{"compound": "Ti10VSb5", "space_group": "I422, no. 97", "method": "r2SCAN", "average volume of titanium atoms by Bader partitioning [Å3]": 13.0, "average volume of vanadium atoms by Bader partitioning [Å3]": 17.9, "average volume of antimony atoms by Bader partitioning [Å3]": 28.6}
{"compound": "TiCuP2", "space_group": "P4/nmm", "method": "r2SCAN", "average volume of titanium atoms by Bader partitioning [Å3]": 9.5, "average volume of copper atoms by Bader partitioning [Å3]": 10.9, "average volume of phosphorus atoms by Bader partitioning [Å3]": 16.9}
{"compound": "YScNiZn", "space_group": "F-43m", "method": "r2SCAN", "average volume of yttrium atoms by Bader partitioning [Å3]": 15.6, "average volume of scandium atoms by Bader partitioning [Å3]": 12.4, "average volume of nickel atoms by Bader partitioning [Å3]": 24.4, "average volume of zinc atoms by Bader partitioning [Å3]": 23.2}
{"compound": "pyroxene NaMnGe2O6", "method": "r2SCAN+U", "average volume of sodium atoms by Bader partitioning [Å3]": 8.1, "average volume of manganese atoms by Bader partitioning [Å3]": 8.0, "average volume of germanium atoms by Bader partitioning [Å3]": 7.6, "average volume of oxygen atoms by Bader partitioning [Å3]": 14.2}
{"compound": "CaHfZr2N4", "space_group": "Imma, no. 74", "method": "r2SCAN", "average volume of calcium atoms by Bader partitioning [Å3]": 10.5, "average volume of hafnium atoms by Bader partitioning [Å3]": 11.5, "average volume of zirconium atoms by Bader partitioning [Å3]": 11.5, "average volume of nitrogen atoms by Bader partitioning [Å3]": 13.5}
{"compound": "MgBeH4", "space_group": "I4_1/amd, no. 141", "method": "r2SCAN", "average volume of magnesium atoms by Bader partitioning [Å3]": 5.5, "average volume of beryllium atoms by Bader partitioning [Å3]": 2.0, "average volume of hydrogen atoms by Bader partitioning [Å3]": 10.4}
{"compound": "Y6Co2Au", "space_group": "Immm, no. 71", "method": "r2SCAN", "average volume of yttrium atoms by Bader partitioning [Å3]": 21.2, "average volume of cobalt atoms by Bader partitioning [Å3]": 26.1, "average volume of gold atoms by Bader partitioning [Å3]": 42.2}
{"compound": "Rb6ICl5", "space_group": "C2/m", "method": "r2SCAN+rVV10", "average volume of rubidium atoms by Bader partitioning [Å3]": 29.3, "average volume of iodine atoms by Bader partitioning [Å3]": 58.6, "average volume of chlorine atoms by Bader partitioning [Å3]": 40.9}
{"compound": "CuAlGeS4", "space_group": "I-4, no. 82", "method": "r2SCAN", "average volume of copper atoms by Bader partitioning [Å3]": 13.9, "average volume of aluminum atoms by Bader partitioning [Å3]": 5.3, "average volume of germanium atoms by Bader partitioning [Å3]": 13.0, "average volume of sulfur atoms by Bader partitioning [Å3]": 27.1}
{"compound": "HfZr2Ir2In3", "space_group": "Amm2, no. 38", "method": "r2SCAN", "average volume of hafnium atoms by Bader partitioning [Å3]": 14.2, "average volume of zirconium atoms by Bader partitioning [Å3]": 14.2, "average volume of iridium atoms by Bader partitioning [Å3]": 24.3, "average volume of indium atoms by Bader partitioning [Å3]": 23.0}
{"compound": "MgZrAg2", "space_group": "P4/mmm, no. 123", "method": "r2SCAN", "average volume of magnesium atoms by Bader partitioning [Å3]": 6.3, "average volume of zirconium atoms by Bader partitioning [Å3]": 16.7, "average volume of silver atoms by Bader partitioning [Å3]": 26.6}
{"compound": "Sr3Ga2Sb4", "space_group": "C2/c, no. 15", "method": "r2SCAN+rVV10", "average volume of strontium atoms by Bader partitioning [Å3]": 21.5, "average volume of gallium atoms by Bader partitioning [Å3]": 20.2, "average volume of antimony atoms by Bader partitioning [Å3]": 46.4}
{"compound": "Au5In2Ga", "space_group": "P1, no. 1", "method": "r2SCAN", "average volume of gold atoms by Bader partitioning [Å3]": 21.5, "average volume of indium atoms by Bader partitioning [Å3]": 17.5, "average volume of gallium atoms by Bader partitioning [Å3]": 14.2}
{"compound": "Co4AsP3", "space_group": "Pm, no. 6", "method": "r2SCAN", "average volume of cobalt atoms by Bader partitioning [Å3]": 9.7, "average volume of arsenic atoms by Bader partitioning [Å3]": 14.7, "average volume of phosphorus atoms by Bader partitioning [Å3]": 13.6}
{"compound": "Mg2Zr7", "space_group": "P-31m, no. 162", "method": "r2SCAN", "average volume of magnesium atoms by Bader partitioning [Å3]": 8.9, "average volume of zirconium atoms by Bader partitioning [Å3]": 27.6}
{"compound": "Ti3IrN", "space_group": "Pm-3m, no. 221", "method": "r2SCAN", "average volume of titanium atoms by Bader partitioning [Å3]": 9.4, "average volume of iridium atoms by Bader partitioning [Å3]": 28.5, "average volume of nitrogen atoms by Bader partitioning [Å3]": 10.6}
{"compound": "Y3ScO6", "space_group": "R-3, no. 148", "method": "r2SCAN", "average volume of yttrium atoms by Bader partitioning [Å3]": 12.9, "average volume of scandium atoms by Bader partitioning [Å3]": 8.4, "average volume of oxygen atoms by Bader partitioning [Å3]": 15.6}
{"compound": "Sc4GaSbO", "space_group": "Cmcm, no. 63", "method": "r2SCAN", "average volume of scandium atoms by Bader partitioning [Å3]": 12.4, "average volume of gallium atoms by Bader partitioning [Å3]": 34.8, "average volume of antimony atoms by Bader partitioning [Å3]": 38.5, "average volume of oxygen atoms by Bader partitioning [Å3]": 12.1}
{"compound": "Sc9Mg5Ni4", "space_group": "P4/mmm, no. 123", "method": "r2SCAN", "average volume of scandium atoms by Bader partitioning [Å3]": 14.4, "average volume of magnesium atoms by Bader partitioning [Å3]": 20.6, "average volume of nickel atoms by Bader partitioning [Å3]": 31.9}
{"compound": "Sc4RuCu3", "space_group": "P4/mmm, no. 123", "method": "r2SCAN", "average volume of scandium atoms by Bader partitioning [Å3]": 11.2, "average volume of ruthenium atoms by Bader partitioning [Å3]": 24.0, "average volume of copper atoms by Bader partitioning [Å3]": 21.9}
{"compound": "V4Co2Si5", "space_group": "Ibam, no. 72", "method": "r2SCAN", "average volume of vanadium atoms by Bader partitioning [Å3]": 10.1, "average volume of cobalt atoms by Bader partitioning [Å3]": 11.4, "average volume of silicon atoms by Bader partitioning [Å3]": 14.0}
{"compound": "NbPt6In", "space_group": "P4/mmm, no. 123", "method": "r2SCAN", "average volume of niobium atoms by Bader partitioning [Å3]": 11.4, "average volume of platinum atoms by Bader partitioning [Å3]": 17.1, "average volume of indium atoms by Bader partitioning [Å3]": 13.3}
{"compound": "Th2AuSi3", "space_group": "P-6m2, no. 187", "method": "r2SCAN", "average volume of thorium atoms by Bader partitioning [Å3]": 22.5, "average volume of gold atoms by Bader partitioning [Å3]": 25.3, "average volume of silicon atoms by Bader partitioning [Å3]": 19.2}
{"compound": "Zr2CuAg", "space_group": "P4mm, no. 99", "method": "r2SCAN", "average volume of zirconium atoms by Bader partitioning [Å3]": 17.8, "average volume of copper atoms by Bader partitioning [Å3]": 17.0, "average volume of silver atoms by Bader partitioning [Å3]": 20.9}